DFT results

Calculations on an O atom (bonded to 3 Ga; 2.72 Å from the defect) at an O vacancy holding two H (charge +2; as one H on metal and a hydroxyl; the missing O was bonded to 2 Ga and 1 Zn; nearest metals Ga at 1.9 Å, Ga at 2.2 Å, Zn at 2.6 Å, Ga at 3.0 Å and Ga at 3.6 Å) in amorphous In-Ga-Zn oxide (In:Ga:Zn = 1:4:1) with DFT-r2SCAN (remark: such values missed their lab check; a learned potential made the glass) yield a ¹⁷O QCC (C_Q) of 5.94 MHz and a quadrupolar asymmetry parameter ηQ of 0.23.
Calculations on the reaction B-N + HBr → B-Br + H-N of one molecule with one B-N bond in amorphous SiBCN network in which 8% of the atoms are hydrogen (simulation cell Si28B24N54C8H10) (at one 1.44 Å bond picked as typical, with the attacked B bonded to 2 N and 1 C, and the leaving N to 1 H and 2 B at angles of 104° and 114° to the bond, in the product) with r2SCAN+rVV10 (remark: the glass is a bond-switching model; the molecule splits at another bond first) yield a separation between the B under attack and the departing N of 4.25 angstrom, a distance between the attacked B and the Br of the molecule of 1.98 angstrom, a r(Br_mol···H_transferred) of 4.90 angstrom and a leaving N–transferred H separation of 1.01 angstrom.
Calculations on the reaction SiH4(g) + H* → SiH3* + H2(g) (exchange with a surface group; the molecule's H atom bonds to the surface group's H atom, and the rest of the molecule stays on the surface) at a surface P atom on H-covered, 2×2-reconstructed InP(001) surface (a single H on every dimer, surface cell of 1.39 nm²) with transition-state theory on rev-vdW-DF2//r2SCAN+rVV10 (remark: not checked against measurements) yield a log10 of the gas-surface reaction rate in s⁻¹ per free site at a reactant gas pressure of 1 Torr and 400 °C of -4.2, a log10 of the gas-surface reaction rate in s⁻¹ per free site at a reactant gas pressure of 1 Torr and 550 °C of -2.7, a log10 of the gas-surface reaction rate in s⁻¹ per free site at a reactant gas pressure of 1 Torr and 700 °C of -1.6, a log10(k/s⁻¹) from the adsorbed state at 400 °C of 2.9 and a log10(k/s⁻¹) from the adsorbed state at 550 °C of 4.6.
With optB86b-vdW on r2SCAN geometries, we obtain for In migration by the vacancy mechanism in Ru2Al3 (I4/mmm) (on Ru's site, paired with a vacancy of Ru, rich limits set by the pure elements or spontaneous vacancies, ignoring other compounds) (remark: the same calculation in r2SCAN missed its lab check; an upper bound; diffusion in real samples may be far faster) a Ru-rich activation energy for diffusion via equilibrium vacancies of 5.26 eV and an Al-rich activation energy for diffusion via equilibrium vacancies of 3.59 eV.
Calculations on a Ta-for-Ga substitution (Ta_Ga) in GaP (N↑ − N↓ equivalent to 0 μB at q = +2 and 1 μB at q = +1) with DD-r2SCAN (remark: such barriers missed their lab check, and real ones can be far lower) yield an Eb,p (classical, CC diagram, q = +1 before capture) of 0.07 eV and a hole capture barrier from Marcus theory (initial charge state +1) of 0.07 eV.
With rev-vdW-DF2//r2SCAN+rVV10, we obtain for the reaction O(surface) + 2 HF(g) → 2 F(surface) + H2O(g) on fluorinated anatase TiO2 (001) surface bearing 4.7 terminal F/nm², after 1.6 O/nm² were each substituted by 2 F (surface unit cell of 1.28 nm²) (remark: not checked against measurements; a rebuilt layer, which a real surface needn't reach) an integral reaction energy at this coverage, averaged from zero coverage of -1.26 eV and an interval-averaged reaction energy (coverage from 0.8/nm² to the current coverage) of -1.22 eV.
Calculations on the reaction Al* + 3 F* + 2 PEt3(g) → AlF3(PEt3)2(g) at the added Al atom (originally bonded to 5 F) on α-AlF3(01-12) with one added AlF3 unit (1.92 nm² cell) with ωB97M-V//r2SCAN+rVV10 (remark: not checked against measurements) yield an overall energy of reaction per atom etched of 1.04 eV.
Calculations on cubic Pt (No. 225) (under uniaxial tension along [111], all other stress components relaxed) with DFT-r2SCAN (remark: a lower, probably false magnetic state was set aside; past the first instability in r2SCAN) yield a ρv² of the slowest elastic wave at 5% elongation of -5.7 GPa, a ρv² of the slowest elastic wave at 7.5% elongation of -22.6 GPa, a ρv² of the slowest elastic wave at 12.5% elongation of -41.0 GPa and a ρv² of the slowest elastic wave at 20% elongation of -52.9 GPa.
With harmonic transition-state theory on r2SCAN+rVV10//rev-vdW-DF2, we obtain for the reaction Al(CH3)2Cl* → Al(CH3)Cl* + CH3* on Al-terminated θ-CuAl2(001) precovered with 3.8 (Cp) per nm² (1.83 nm² surface supercell) (remark: the same calculation in rev-vdW-DF2 missed its lab check on clean surfaces' barriers; the barrier may be far too high, as the path may not begin at the reactant's lowest pose; the layer rearranges into a higher form than its reference, and a lower one may exist; the search may have missed a lower arrangement of the layer; may be too fast, as any rise to the separated fragments isn't counted) a log10 of the reactive sticking coefficient at 300 °C, neglecting site blocking by the layer of -12.7.
With RPBE, we obtain for the Σ3 (112)/[1-10] symmetric tilt boundary in body-centred cubic W (elongated normal to the grain boundary at 0 K with transverse dimensions constrained, 20-site bicrystal of least width 2.7 Å, boundaries separated by 13 Å, 450 eV plane-wave cutoff, strain based on the clean bicrystal's length, positive values tensile) (remark: not fully relaxed) a normal stress at 22.5% strain of 28.2 GPa and a normal stress at 24% strain of 29.0 GPa.
Calculations on the Mg–C complex (Mg_Si–C_Si) in 4H-SiC (No. 186) (4H polytype, charge 0, spin 1, on the hexagonal site of Si and the quasi-cubic site of Si, about C1 symmetry, nucleus: C with 3 Si at 1.82 to 1.83 Å and 1 Mg at 2.09 Å, 3.12 Å from the atom with the most spin) with r2SCAN on HSE06 geometries (remark: the ground state is unsure; in a test radical the isotropic part was over 25% off the all-electron value) yield an isotropic ¹³C hyperfine coupling constant of 11.5 MHz and a b(¹³C) (where A∥ = a + 2b) of 8.08 MHz.
Calculations on the homogeneous gas reaction in which RuCl4 and SiH(CH3)3 swap ligands to yield RuHCl3 and SiCl(CH3)3 with PBE0-D3(BJ)//ωB97X-D3(BJ) (remark: not checked against measurements; a ground state's spin is unsure) yield a ΔH_rxn at 298 K of -94.7 kJ/mol.